DFT results

PBEsol on r²SCAN+rVV10 geometries predicts that a vacuum-separated Hf0.5Zr0.5O2 (111) slab containing 10 cation planes and constructed from the non-centrosymmetric orthorhombic structure (space group Pca2_1) (spontaneous polarization along c, Hf/Zr/Hf/Zr plane sequence, 1 OH⁻/45 Å² added to the + face, 1 H⁺/45 Å² to the − face) (remark: not checked against measurements) has a surface energy (mean of both faces, relative to the crystal and free H2O at 0 K) of 0.97 J/m^2, an energy measured from the monoclinic (P21/c) bulk and a reservoir of free H2O at 0 K of 192.2 meV per cation, a total energy of the corresponding bulk phase relative to the bulk m-phase (P21/c) of 55.2 meV per cation and a reaction energy relative to the bare film per pair of charges added to the surfaces, with uptake of H2O (negative if favorable) of -3.005 eV.